In4GaAs3Sb2 (Cm), neutral Sb vacancy (next to 1 Ga and 3 In), 30-atom cell; mBEEF (remark: doubtful: the moment doesn't fit the electron count, so bands are partly filled on this k-mesh); total spin magnetic moment of the cell 0.855 Bohr magnetons; largest on-site spin moment 0.091 Bohr magnetons
Cd2HgTe3 (cadmium mercury telluride) (No. 36), (100)-oriented surface, film thickness 13.8 Å; HSE12s; calculated band gap Eg 1.72 eV
RbK3Na2As2 (rubidium potassium sodium arsenide) (No. 156), (11-20)-oriented surface, film thickness 5.3 Å; r²SCAN+rVV10; ionization energy 2.27 eV
In4Ga2As5Sb (P2), Zn substituting for In, 1 in 8; PET-MAD-S 1.6+D3(BJ) (machine-learned potential); ΔE_sub 0.35 eV
HfPt2S6 (hafnium platinum sulfide) (No. 148); HISS+SOC; average electron effective mass 1.15 m_0
Pb3Sn2Se2Te3 (R3m), (11-20) surface, 8.8 Å film; PBEsol; electron affinity 3.94 eV
Ti3Ru2Rh intermetallic (No. 123); vdW-DF-C09; density of states within about 0.4 eV of the Fermi energy 0.760 states/eV per atom
D03 Fe3Ge, (110)-oriented surface, film thickness 6.0 Å; HSE06; net spin moment 2.23 μB per atom
Li2FeCoO4 (lithium iron cobalt oxide) (No. 44); PET-OMat-S (machine-learned potential); max. Γ phonon freq. (computed cell) 668.0 1/cm; ΔE_mix vs. P63/mmc LiCoO2 and P63/mmc LiFeO2 15.13 meV per atom
Sn3As2S6 (No. 147), (10-11)-oriented surface, film thickness 13.2 Å; PBEsol; electron affinity 3.59 eV
In2PAs (P-6m2), (11-20) surface, 7.7 Å film; HSE06 (remark: doubtful: it includes the strain energy of another functional's geometry); surface energy σ 0.34 J/m2
Mo3VTe8 (molybdenum vanadium telluride) (No. 187), Se_Te defect (site 3 of 4), 1 out of 24; r2SCAN (remark: doubtful: it includes the strain energy of another functional's geometry); ΔE_sub -0.56 eV
Ca6SnO8 (calcium tin oxide) (No. 225), H_O defect (6-fold site), 1 out of 16; PBEsol; ΔE_sub 6.29 eV
CaCoNiGe2 (I-4m2), (100) surface, 5.9 Å film; r2SCAN (remark: doubtful); mean nearest-neighbour distance 2.429 Å; extent of the slab's atomic coordinates along the surface normal 4.287 Å; shortest interatomic contact 2.242 Å
Cs2PdS2 (Immm), (010) surface, 18.4 Å film; PBEsol; surface energy σ 0.46 J/m2
RhPtGe2 (rhodium platinum germanide) (No. 31), (010)-oriented surface, film thickness 16.6 Å; r²SCAN+SOC; density of states within about 0.2 eV of the Fermi energy 0.390 states/eV per atom
CdZn4S2Se3 (No. 160), (11-20)-oriented surface, film thickness 7.9 Å; LDA; ionization energy 5.90 eV
Hf6CN2 (P-31m), (11-20) surface, 8.3 Å film; r2SCAN; surface energy σ 2.69 J/m2
MgZrIrAl (F-43m); r2SCAN; directionally averaged hole effective mass (harmonic mean) 0.602 m_0
Hf4AuS8 (I-4m2), neutral S vacancy (4-fold site), 26-atom cell; HSE06; density of states within about 0.4 eV of the Fermi energy 0.276 states/eV per atom
NiCu4Al2 (R3m); HSE06 (remark: doubtful: it includes the strain energy of another functional's geometry); heat of formation -0.08 eV/atom
GaAl3P2Sb2 (No. 8), (010)-oriented surface, film thickness 10.3 Å; r²SCAN+D3(BJ); ionization energy 5.39 eV
LaCoGe2Si (Fmm2); r2SCAN; Debye temperature from elastic wave velocities 389.6 K
Hf2WGa2 (P4/mbm), neutral W-on-Hf antisite, 30-atom cell, from the pure elements; r²SCAN+rVV10 (remark: doubtful: it includes the strain energy of another functional's geometry); defect formation energy 1.40 eV
Ru3Ga2Al intermetallic, thin film exposing the (010) face, ~13 Å slab cut parallel to {110} of the cubic parent structure, with In occupying the outermost Ga sites; PBEsol; calculated band gap Eg 0.00 eV
orthorhombic BeSiN2, Sn_Be defect, 1 out of 8; HSE06; calculated maximum bandgap in the neighbourhood of the Fermi energy 3.232 eV; calculated energy gap between occupied and unoccupied states 2.073 eV
rocksalt CeSb, (001)-oriented surface, film thickness 6.3 Å; optPBE-vdW; net spin moment 0.48 μB per atom
BaO (barium oxide) (No. 216); BEEF-vdW; bulk elastic modulus 47 GPa; vs measured: BaO (rock salt, Fm-3m): bulk modulus = 72 GPa (280 K, adiabatic, Hill average of single-crystal constants, ultrasonic pulse)
CsFeS2O8 (No. 147); r2SCAN (remark: not the ground state); largest on-site spin moment 4.124 Bohr magnetons
Sn4SbAs2 (No. 121); r²SCAN+D3(BJ); volume 29.8 Å3/atom
Ca8Cu3Ni intermetallic (No. 6); PET-OMat-S (machine-learned potential); bulk elastic modulus 26 GPa
Cd5Zn2S7 (cadmium zinc sulfide) (No. 1), Al_Cd defect (site 5 of 5), 1 out of 10; r²SCAN+rVV10; ΔE_sub 0.24 eV